Computed values

* Cd1 Mg2 S2 Se1 (Cmc21, #36): PBEsol polycrystalline transverse sound velocity 2.183 km s⁻¹, Debye temperature from elastic constants 252.7 K
* Al1 Co2 Ni1(100) surface (I-4m2, #119), 5.4 Å thick layer: HSE06 electronic density of states near the Fermi level (within about 0.2 eV) 0.250 states/eV per atom, DOS spin polarization near E_F 10.78 %, max. atomic spin moment m_s 1.816 μB
* Mg1 Sr2 Zn1 (R3m, #160), substitutional Cu impurity at the Mg site, site fraction 1/7: r²SCAN substitution energy -0.21 eV
* Al5 As1 P2 Sb2 (Imm2, #44): optB86b-vdW electron effective mass m* 0.35 m0
* As1 I1 Te1 (P21/m, #11), neutral Te monovacancy, 24-atom supercell, elemental reference states: r2SCAN+D3(BJ) defect formation enthalpy ΔH_f 1.36 eV
* Cs3Ag2Cl3Br2 (I4/mmm): LDA (remark: doubtful: it includes the strain energy of another functional's geometry) formation energy -1.54 eV/atom
* Ag4 Bi1 Sn1 (F-43m, #216), neutral interstitial H atom, 24-atom host supercell: r²SCAN largest atomic shift in the host crystal 0.284 Å
* Al5 Pt1 Ti1 (P4/mmm, #123), substitutional Si impurity at the Al site (12-fold site), site fraction 1/20: PET-OMat-S (machine-learned potential) substitution energy 0.60 eV
* Ga2 Pd1 Ru1(110) surface (Fm-3m, #225), 6.4 Å thick layer: HSE06 (remark: doubtful) electronic density of states near the Fermi level (within about 0.2 eV) 0.347 states/eV per atom
* In1 K2 O4 Tl1 (P2/m, #10), substitutional Cd impurity at the Tl site, site fraction 1/6: PBEsol net magnetic moment of the simulation cell (spin only) 1 μB, max. atomic spin moment m_s 0.154 μB
* Au1 Br2 Cl2 Na5 (C2/m, #12): HSE06 excess enthalpy over a mechanical mixture of C2/m Na5AuCl4 and C2/m Na5AuBr4 3.592 meV atom⁻¹
* Co1 Ni2 Pd1(110) surface (P4/mmm, #123), 7.3 Å thick layer: r²SCAN vacuum work function 4.73 eV